DFT results

At the PBE0-D3(BJ)/SMD//B3LYP-D4 level, the aqueous cleavage of the Si-N bond of Si(NH2)2-NH in the ring Si(NH2)2NH(SiH2NH)3 (a cluster model of silicon nitride) by water (3 further explicit waters, in pure water, associative path) (remark: this method missed its lab check; the change with temperature is unreliable; ωB97M-V's Si-N barriers are far below those from measured etch rates) shows a log10 of the per-bond transition state theory rate in s⁻¹ at 80 °C in pure H2O of 0.0 and a log10 of the per-bond transition state theory rate in s⁻¹ at 160 °C in pure H2O of 0.7. At the rev-vdW-DF2 level, the band of the Si-O stretch of O bonded to Si and Y (the lower in wavenumber of 2 such; one mode per cell) at the reacting site before the step Y-O-H* + HfCl4 → Y-O-HfCl3* + HCl (earlier: YCp3 binds at O-H and loses Cp as CpH, then H2O replaces the grafted group's Cp with OH, releasing CpH (twice)) on α-cristobalite SiO₂(101) with a single-silanol density of 4.9 nm⁻² (simulation cell of 1.6 nm²) (remark: such values missed their lab check in r2SCAN+rVV10; one OH had gained or lost an atom beforehand, which the equation doesn't show) shows a harmonic vibrational frequency of 1014 cm^-1. According to TASK, a Ge vacancy near the interface of a HfO₂/SiO₂ bilayer on Si₀.₇₅Ge₀.₂₅(001) strained to match Si (d = 7.3 Å from interface 4 on the Si₀.₇₅Ge₀.₂₅ side, lower Si₀.₇₅Ge₀.₂₅ (001) face contacting SiO₂, 1×Ge + 3×Si coordination) (remark: one site in one model; the defect moves or rebonds away from this site; not converged with the cell's size; the same calculation in HSE06 missed its lab check) has a Hubbard U of the defect level, U_eff, with q = -1 as the middle charge state of 0.36 eV. At the RPBE//rev-vdW-DF2 level, the reaction HCOOH* → COOH* + H* on Rh(211) precovered with 9.4 CO per nm² (1.07 nm² cell) (remark: the layer rearranges into a higher form than its reference, and a lower one may exist; the barrier may be too high, as the path starts above the reactants' lowest state) shows a reverse barrier height, Eb,rev, from products at infinite separation on the surface of 0.61 eV. At the HSE06 (partly with r2SCAN force constants) + T-matrix and Boltzmann transport level, substitutional K on the Si site in beta-Si₃N₄ (defect charge -3, off-center K resembling an interstitial next to a vacancy, scattering by free carriers excluded, mean over crystal directions) (remark: the same calculation in r2SCAN missed its lab check on dopants that give free carriers; the defect's scattering is probably a little low; this method makes the pure crystal's conductivity far too high; rough, as a distortion around the defect is nearly unstable) shows a κ_lat(300 K) at a defect concentration of 1×10¹⁷ cm⁻³ of 204 W/(m K), a κL at 300 K with 1 × 10¹⁸ defects/cm³ of 198 W/(m K), a κL at 300 K with 1 × 10¹⁹ defects/cm³ of 161 W/(m K) and a κL at 300 K with 1 × 10²⁰ defects/cm³ of 76.6 W/(m K). At the HSE06 hybrid DFT level, Mo in an interstitial position in tetragonal TiPbO₃ (No. 99) shows a shortest Mo–O bond length, q = +1 of 2.06 Å and a shortest Mo–O bond length, q = 0 of 2.06 Å. According to HSE06-D3(BJ) on r2SCAN+rVV10 geometries, one Br atom on a free-standing graphene sheet with a 21.8° pentagon–heptagon tilt boundary (remark: r2SCAN+rVV10 missed the one such barrier measured; bonds of the sheet break open; partly strain, at r2SCAN+rVV10's lattice constant) has an ETS for permeation (relative to the free atom) of 10.39 eV, an energy at the through-sheet transition state with respect to half a Br₂ molecule of 11.54 eV and an energy at the highest point of the path through the sheet, relative to an adatom on the pristine sheet of 10.97 eV. According to B2GP-PLYP-D3(BJ)//ωB97X-D3(BJ), the gas-phase dissociative ionization e⁻ + AsH(NEtMe)2 → AsH(NEtMe) + NEtMe⁺ (rearranged) + 2 e⁻ (remark: not checked against measurements) has a 0 K thermochemical threshold energy of 7.45 eV. At the ωB97X-D3(BJ) level, the gas-phase protolysis VCl4 + (CH3)3CNH2 → V((CH3)3CNH)Cl3 + HCl shows a length of the new vanadium–nitrogen bond in the first reaction product of 1.77 Å, a Mayer bond index for the V-N bond formed in the first product of 1.34, a Hirshfeld partial charge on the V atom of the first product of 0.36 e, a r_H–Cl (new bond in product 2) of 1.28 Å and a Mayer bond order (MBO) of the newly formed H–Cl bond in the second product of 0.99. According to r2SCAN ΔSCF on HSE06 geometries, an added Sn atom (bonded to 6 O at 1.98 to 2.21 Å; 2.7 Å into the amorphous InGaZnO4 from the interface) at Sn on Ga's site with added H (charge +2; 2.0 Å into the amorphous InGaZnO4 from the interface) in a stack of amorphous Al2O3 on amorphous InGaZnO4 (remark: atoms' shifts narrowly missed their lab check; one small model of the interface; includes a wider rearrangement of the stack) has a Sn 3d5/2 core-level binding energy referenced to the a-InGaZnO₄ VBM (calibrated against one experimental line) of 485.13 eV. According to rev-vdW-DF2, RhCl(CO)* → RhCl* + CO* on MnP-type RhSi(011) (axes b < a < c), Si termination, 15.2 Si per nm² precoverage (A = 1.58 nm²) (remark: this method puts whole depositions too far uphill; an adsorbed state may be short-lived; the surface itself rearranges) has an energy of reaction with all species adsorbed separately of 0.34 eV. At the PBE0-D3(BJ)/SMD//B3LYP-D4 level, the water-mediated scission of the Si–O bond in the silicon model cluster SiH(SiH₃)₂–OH in the aqueous phase (associative pathway in pure water, 3 extra explicit H2O) (remark: this method missed its lab check) shows a Gibbs free energy of the reactant complex relative to the separated reactants at 25 °C of 8.4 kJ mol⁻¹, a relative Gibbs energy of intermediate 1 (adduct, 25 °C, separated reactants = 0) of 89.3 kJ mol⁻¹, a G_rel of intermediate 2 (adduct, 25 °C, reference: reactants at infinite separation) of 83.4 kJ mol⁻¹, a Gibbs free energy change from the isolated reactants to transition state 3 (silicon–oxygen bond scission) at 25 °C of 86.1 kJ mol⁻¹ and a ΔG of the product complex vs. separated reactants (25 °C) of 8.7 kJ mol⁻¹. According to HSE06 hybrid DFT, substitutional Bi on the Al site in Al₈SbAs₇ (No. 216) (site 16e of an ordered alloy, 4 As neighbours, ⟨d⟩ = 2.48 Å) has a shortest Bi–As bond length, q = +2 of 2.71 Å, a Bi dopant offset from the lattice site at q = +2 of 0.06 Å, a shortest Bi–As bond length, q = +1 of 2.75 Å, a Bi dopant offset from the lattice site at q = +1 of 0.01 Å, a shortest Bi–As bond length, q = 0 of 2.78 Å and a Bi dopant offset from the lattice site at q = 0 of 0.12 Å. According to PBE0-D3(BJ)/SMD//B3LYP-D4 with 12 explicit outer waters, the aqueous acid–base equilibrium [Sr(SO₄)(H₂O)₇] ⇌ [Sr(SO₄)(OH)(H₂O)₅]⁻ + H⁺ + H₂O (ligand, in any protonation state: sulfate) (remark: the same calculation in ωB97M-V/SMD missed its lab check; the method's mean absolute error on like measurements is 2.2 log units) has an acid ionization constant (pK_a) at 25 °C of 12.2. According to rev-vdW-DF2, SiH3SiHSiH3 adsorbed on Si-terminated IrSi(011) (axes b < a < c) precovered with 4.4 PF3 per nm² (A = 1.57 nm²) (remark: an adsorbate has partly split) has a net QTAIM charge on the adsorbate of 0.64 e, a work function change upon adsorption, ΔΦ of -0.31 eV and a wavenumber of the stiffest harmonic adsorbate mode of 2235 cm^-1. At the HSE06 ΔSCF on r2SCAN+rVV10 geometries level, a C atom (in a molecule with no bond to the surface; bonded to 3 C and Ru; one of 2 alike) of intact adsorbed Ru(EtCp)2 on amorphous HfO₂ surface with OH at an areal density of 6.7 nm⁻² (areal coverage of 0.84 per square nanometer) (remark: its lab check passed, but had no case like this; one small patch, and a learned potential made the glass) shows a C 1s BE (vs. E_vac of the adsorbate-free surface, one-point calibration to experiment) of 289.39 eV. According to LAK on r2SCAN geometries, a Ga atom (bonded to 4 O; 2.57 Å from the defect) at interstitial H (charge -1; as a hydroxyl; nearest metals Ga at 2.5 Å, Ga at 2.6 Å, Ga at 2.8 Å, Ga at 3.0 Å and Ga at 3.2 Å) in a-In-Ga-O (cation ratio In:Ga = 1:5) (remark: such values missed their lab check; a learned potential made the glass; metals trap two of the electrons, and in HSE06 such forms are almost never as stable as charge +1; includes a lasting rearrangement of the glass) has a ⁷¹Ga quadrupole coupling constant (C_Q) of 23.8 MHz. According to rev-vdW-DF2, SiCH3 adsorbed on Al/Cu-terminated η2-CuAl(001) (axes b < c < a) (remark: this method missed its lab check) has a formation energy w.r.t. CH₄(g) + SiH₄(g) + H₂(g) of -0.26 eV. According to rev-vdW-DF2, the reaction Ru(CH2CHCHCH2)(PhEt)* → Ru(CH2CHCHCH)(PhEt)* + H* on Ru(0001) (PhEt: ethylbenzene) (remark: this method puts whole depositions too far uphill; a bond is so stretched that an adsorbate may be little more than its pieces) has an energy of reaction with all species adsorbed separately of -0.72 eV. At the optB86b-vdW on r2SCAN geometries level, Ga on Ta's site in TaSi2 (P6222) (rich limits set by the pure elements or spontaneous vacancies, ignoring other compounds) (remark: not checked against measurements) shows a Ga impurity formation energy in the Ta-rich limit, referenced to bulk Ga of 4.07 eV and a Ga impurity formation energy in the Si-rich limit, referenced to bulk Ga of 2.71 eV. At the PBE0-D3(BJ)//ωB97X-D3(BJ) level, the reaction of SnClF₃ with HF to form SnF₄ and HCl in the gas phase (remark: the same calculation in ωB97M-V missed its lab check on activation energies) shows an activation enthalpy at 298 K relative to the separated reactants on the singlet surface of 43.6 kJ mol⁻¹. At the LAK with a full core hole on r2SCAN geometries level, an O atom (neighbours Ga at 1.82 Å (which has 4 O), Ga at 1.84 Å (4 O), Zn at 2.00 Å (3 O)) in amorphous Ga-Zn oxide (Ga:Zn = 5:1) (defect-free, quenched sample 6, 1 eV broadening, energy scale calibrated to ZnO's measured peak) (remark: such values missed their lab check; a learned potential made the glass) shows an E_onset (O K-edge, σ = 0.25 Mb) of 532.92 eV, a spectral centroid Ec of the oxygen K-edge absorption in the range 528 to 548 eV of 538.53 eV, an O K-edge XANES peak energy (peak 1 of 3) of 534.4 eV, an energy position of oxygen K-edge XANES peak 2 of 3 of 538.1 eV and an O K-edge XANES peak position (peak 3 of 3) of 542.3 eV. At the HSE06 on r2SCAN geometries level, an O atom (of a hydroxyl; neighbours Zn at 2.05 Å (which has 4 O), Zn at 2.13 Å (4 O), In at 2.29 Å (6 O); H at 0.967 Å; 0.97 Å from the defect) at interstitial H (charge -1; as a hydroxyl; nearest metals Zn at 2.5 Å, Zn at 2.6 Å, In at 2.8 Å, Ga at 3.0 Å and In at 3.2 Å) in amorphous mixed oxide of indium, gallium and zinc in the atomic proportions 2:1:3 (remark: such values missed their lab check; a learned potential made the glass; it may ionize in a larger cell; metals trap two of the electrons, and in HSE06 such forms are almost never as stable as charge +1; includes a lasting rearrangement of the glass) shows a NQCC C_Q for ¹⁷O of -6.61 MHz and a ηQ of 0.28. According to r2SCAN on HSE06 geometries, a complex of substitutional Ca on the Al site and substitutional Zr on the Al site in alpha-Al₂O₃ (No. 167) (charge +1, spin 1/2, about C1 symmetry, nucleus: Al with 6 O at 1.85 to 1.98 Å, 1.87 Å from the atom with the most spin) (remark: the isotropic part lacks core polarization) has a ²⁷Al Fermi contact coupling A_iso of -11.2 MHz and an axial part b of the aluminum-27 hyperfine interaction (A∥ = A_iso + 2b) of 0.65 MHz.